First-principles data

Q: What does r²SCAN + T-matrix and Boltzmann transport give for the point defect Fe$_\text{In}$ in rhombohedral GaInZnO$_{4}$ [R3m, rhombohedral] (ordered model, charge +1, 4 unpaired electrons, no free-carrier scattering, 1e20 defects/cm³) (remark: this method missed its lab check on dopants that give free carriers; the defect's scattering is probably a little low; leaves out scattering by the defect's spin or reorientation; the change in the bonds probably reaches beyond the atoms calculated; the real, disordered material conducts heat much less well)?
A: The average defect scattering rate of 0.5 THz phonons from the force-constant difference alone is 0.037 ns⁻¹, the average defect scattering rate of 1 THz phonons from the force-constant difference alone is 0.59 ns⁻¹, the average defect scattering rate of 1.5 THz phonons from the force-constant difference alone is 3.2 ns⁻¹, the average defect scattering rate of 2 THz phonons from the force-constant difference alone is 10 ns⁻¹, the average defect scattering rate of 3 THz phonons from the force-constant difference alone is 50 ns⁻¹ and the average defect scattering rate of 4 THz phonons from the force-constant difference alone is 74 ns⁻¹.

Q: What does r²SCAN + T-matrix and Boltzmann transport give for the point defect Mn$_\text{Zn}$ in wurtzite ZnO [P6$_{3}$mc, hexagonal] (neutral, 5 unpaired electrons, 1e20 defects/cm³) (remark: this method missed its lab check; leaves out scattering by the defect's spin or reorientation)?
A: The average defect scattering rate of 1.5 THz phonons from the force-constant difference alone is 0.45 ns⁻¹, the average defect scattering rate of 2 THz phonons from the force-constant difference alone is 1.9 ns⁻¹, the average defect scattering rate of 3 THz phonons from the force-constant difference alone is 16 ns⁻¹ and the average defect scattering rate of 4 THz phonons from the force-constant difference alone is 12 ns⁻¹.

Task: estimate the HSE06 (partly with r²SCAN force constants) + T-matrix and Boltzmann transport result for the point defect Ru$_\text{Al}$ in B3 AlP (charge +1, no free-carrier scattering, 1e20 defects/cm³) (remark: the same calculation in r2SCAN missed its lab check on dopants that give free carriers; the defect's scattering is probably a little low).
Answer: average defect scattering rate of 1 THz phonons from the force-constant difference alone 0.0044 ns⁻¹, average defect scattering rate of 1.5 THz phonons from the force-constant difference alone 0.031 ns⁻¹, average defect scattering rate of 2 THz phonons from the force-constant difference alone 0.19 ns⁻¹, average defect scattering rate of 3 THz phonons from the force-constant difference alone 4.0 ns⁻¹, average defect scattering rate of 4 THz phonons from the force-constant difference alone 17 ns⁻¹ and average defect scattering rate of 6 THz phonons from the force-constant difference alone 25 ns⁻¹

Q: What does HSE06 (partly with r²SCAN force constants) + T-matrix and Boltzmann transport give for the point defect Hf$_\text{Ga}$ in cubic GaAs (neutral, 1 unpaired electron, 1e20 defects/cm³) (remark: the same calculation in r2SCAN missed its lab check; leaves out scattering by the defect's spin or reorientation; from a small supercell, whose images affect the defect strongly; the force constants are rough)?
A: The average defect scattering rate of 0.5 THz phonons from the force-constant difference alone is 0.12 ns⁻¹, the average defect scattering rate of 1 THz phonons from the force-constant difference alone is 2.2 ns⁻¹, the average defect scattering rate of 1.5 THz phonons from the force-constant difference alone is 15 ns⁻¹, the average defect scattering rate of 2 THz phonons from the force-constant difference alone is 61 ns⁻¹, the average defect scattering rate of 3 THz phonons from the force-constant difference alone is 44 ns⁻¹ and the average defect scattering rate of 4 THz phonons from the force-constant difference alone is 3.4 ns⁻¹.

Task: estimate the PBEsol (partly with r²SCAN force constants) + T-matrix and Boltzmann transport result for the point defect Fe$_\text{i}$ in zincblende AlSb (charge +1, 3 unpaired electrons, no free-carrier scattering, 1e20 defects/cm³) (remark: the same calculation in r2SCAN missed its lab check on dopants that give free carriers; the defect's scattering is probably a little low; leaves out scattering by the defect's spin or reorientation; sensitive to a small gap between the defect's levels).
Answer: average defect scattering rate of 0.5 THz phonons from the force-constant difference alone 0.10 ns⁻¹, average defect scattering rate of 1 THz phonons from the force-constant difference alone 3.4 ns⁻¹, average defect scattering rate of 1.5 THz phonons from the force-constant difference alone 48 ns⁻¹, average defect scattering rate of 2 THz phonons from the force-constant difference alone 32 ns⁻¹ and average defect scattering rate of 3 THz phonons from the force-constant difference alone 15 ns⁻¹

Q: What does HSE06 (partly with r²SCAN force constants) + T-matrix and Boltzmann transport give for the point defect I$_\text{C}$ in cubic diamond (C) (charge +2, 1 unpaired electron, no free-carrier scattering, 1e20 defects/cm³) (remark: the same calculation in r2SCAN missed its lab check on dopants that give free carriers; leaves out scattering by the defect's spin or reorientation; from a small supercell, whose images affect the defect strongly)?
A: The average defect scattering rate of 4 THz phonons from the force-constant difference alone is 5.6 ns⁻¹, the average defect scattering rate of 6 THz phonons from the force-constant difference alone is 74 ns⁻¹, the average defect scattering rate of 8 THz phonons from the force-constant difference alone is 420 ns⁻¹, the average defect scattering rate of 12 THz phonons from the force-constant difference alone is 160 ns⁻¹, the average defect scattering rate of 16 THz phonons from the force-constant difference alone is 140 ns⁻¹ and the average defect scattering rate of 24 THz phonons from the force-constant difference alone is 120 ns⁻¹.

Task: estimate the PBEsol (partly with r²SCAN force constants) + T-matrix and Boltzmann transport result for the point defect C$_\text{In}$ in zincblende InP (charge -1, C relaxed off the site, no free-carrier scattering, 1e20 defects/cm³) (remark: the same calculation in r2SCAN missed its lab check on dopants that give free carriers; the defect's scattering is probably a little low; rough, as its electronic state depends on the k-points; the force constants are rough).
Answer: average defect scattering rate of 0.5 THz phonons from the force-constant difference alone 0.15 ns⁻¹, average defect scattering rate of 1 THz phonons from the force-constant difference alone 5.4 ns⁻¹, average defect scattering rate of 1.5 THz phonons from the force-constant difference alone 80 ns⁻¹, average defect scattering rate of 2 THz phonons from the force-constant difference alone 88 ns⁻¹ and average defect scattering rate of 3 THz phonons from the force-constant difference alone 180 ns⁻¹

Task: estimate the r²SCAN + T-matrix and Boltzmann transport result for the point defect H$_\text{P}$ in cubic BP (charge +2, H relaxed off the site, no free-carrier scattering, 1e20 defects/cm³) (remark: this method missed its lab check on dopants that give free carriers).
Answer: average defect scattering rate of 1.5 THz phonons from the force-constant difference alone 0.37 ns⁻¹, average defect scattering rate of 2 THz phonons from the force-constant difference alone 1.3 ns⁻¹, average defect scattering rate of 3 THz phonons from the force-constant difference alone 16 ns⁻¹, average defect scattering rate of 4 THz phonons from the force-constant difference alone 86 ns⁻¹, average defect scattering rate of 6 THz phonons from the force-constant difference alone 190 ns⁻¹ and average defect scattering rate of 8 THz phonons from the force-constant difference alone 200 ns⁻¹

Q: What does r²SCAN + T-matrix and Boltzmann transport give for the point defect Cu$_\text{Si}$ in 3C-SiC [F-43m, cubic] (charge -1, 2 unpaired electrons, no free-carrier scattering, 1e20 defects/cm³) (remark: this method missed its lab check on dopants that give free carriers; the defect's scattering is probably a little low; leaves out scattering by the defect's spin or reorientation; rough, as its electronic state depends on the k-points; sensitive to a small gap between the defect's levels)?
A: The average defect scattering rate of 2 THz phonons from the force-constant difference alone is 10 ns⁻¹, the average defect scattering rate of 3 THz phonons from the force-constant difference alone is 140 ns⁻¹, the average defect scattering rate of 4 THz phonons from the force-constant difference alone is 680 ns⁻¹, the average defect scattering rate of 6 THz phonons from the force-constant difference alone is 170 ns⁻¹, the average defect scattering rate of 8 THz phonons from the force-constant difference alone is 170 ns⁻¹ and the average defect scattering rate of 12 THz phonons from the force-constant difference alone is 100 ns⁻¹.

Q: What does PBEsol (partly with r²SCAN force constants) + T-matrix and Boltzmann transport give for the point defect Pt$_\text{i}$ in w-AlN (neutral, 1e20 defects/cm³) (remark: the same calculation in r2SCAN missed its lab check)?
A: The average defect scattering rate of 2 THz phonons from the force-constant difference alone is 0.93 ns⁻¹, the average defect scattering rate of 3 THz phonons from the force-constant difference alone is 6.1 ns⁻¹, the average defect scattering rate of 4 THz phonons from the force-constant difference alone is 29 ns⁻¹, the average defect scattering rate of 6 THz phonons from the force-constant difference alone is 180 ns⁻¹, the average defect scattering rate of 8 THz phonons from the force-constant difference alone is 180 ns⁻¹ and the average defect scattering rate of 12 THz phonons from the force-constant difference alone is 200 ns⁻¹.

Q: What does PBEsol (partly with r²SCAN force constants) + T-matrix and Boltzmann transport give for the point defect Se$_\text{O}$ in rutile SnO$_{2}$ [P4$_{2}$/mnm, tetragonal] (neutral, Se relaxed off the site, 1e20 defects/cm³) (remark: the same calculation in r2SCAN missed its lab check)?
A: The average defect scattering rate of 1.5 THz phonons from the force-constant difference alone is 1.8 ns⁻¹, the average defect scattering rate of 2 THz phonons from the force-constant difference alone is 9.3 ns⁻¹, the average defect scattering rate of 3 THz phonons from the force-constant difference alone is 73 ns⁻¹, the average defect scattering rate of 4 THz phonons from the force-constant difference alone is 68 ns⁻¹, the average defect scattering rate of 6 THz phonons from the force-constant difference alone is 89 ns⁻¹ and the average defect scattering rate of 8 THz phonons from the force-constant difference alone is 120 ns⁻¹.

Task: estimate the PBEsol (partly with r²SCAN force constants) + T-matrix and Boltzmann transport result for the point defect Hf$_\text{Mg}$ in rocksalt MgO (charge +1, 1 unpaired electron, no free-carrier scattering, 1e20 defects/cm³) (remark: the same calculation in r2SCAN missed its lab check on dopants that give free carriers; the defect's scattering is probably a little low; leaves out scattering by the defect's spin or reorientation; the force constants are rough; sensitive to a small gap between the defect's levels).
Answer: average defect scattering rate of 2 THz phonons from the force-constant difference alone 9.9 ns⁻¹, average defect scattering rate of 3 THz phonons from the force-constant difference alone 120 ns⁻¹, average defect scattering rate of 4 THz phonons from the force-constant difference alone 160 ns⁻¹, average defect scattering rate of 6 THz phonons from the force-constant difference alone 55 ns⁻¹, average defect scattering rate of 8 THz phonons from the force-constant difference alone 76 ns⁻¹ and average defect scattering rate of 12 THz phonons from the force-constant difference alone 160 ns⁻¹

Q: What does HSE06 (partly with r²SCAN force constants) + T-matrix and Boltzmann transport give for the point defect Co$_\text{i}$ in α-Al$_{2}$O$_{3}$ [R-3c, rhombohedral] (charge +1, 2 unpaired electrons, no free-carrier scattering, 1e20 defects/cm³) (remark: the same calculation in r2SCAN missed its lab check on dopants that give free carriers; the defect's scattering is probably a little low; leaves out scattering by the defect's spin or reorientation)?
A: The average defect scattering rate of 2 THz phonons from the force-constant difference alone is 0.72 ns⁻¹, the average defect scattering rate of 3 THz phonons from the force-constant difference alone is 4.0 ns⁻¹, the average defect scattering rate of 4 THz phonons from the force-constant difference alone is 14 ns⁻¹, the average defect scattering rate of 6 THz phonons from the force-constant difference alone is 72 ns⁻¹, the average defect scattering rate of 8 THz phonons from the force-constant difference alone is 150 ns⁻¹ and the average defect scattering rate of 12 THz phonons from the force-constant difference alone is 160 ns⁻¹.